compound & case & theory & distance between the Mo-Mo neighbours that the load stretches most (at 0% strain) [Å] & radius of the largest cavity at a strain of 0%, from its centre to the nearest nucleus [angstrom] \\
\hline
Σ3 (112)[1-10] symmetric tilt grain boundary in bcc Mo & pulled along its normal at 0 K with the lateral lattice held, 20-site bicrystal 2.7 Å across at its narrowest with boundaries 13 Å apart, 450 eV cutoff, strain counted from the clean bicrystal's length & DFT (r2SCAN) & 2.77 & 1.9 \\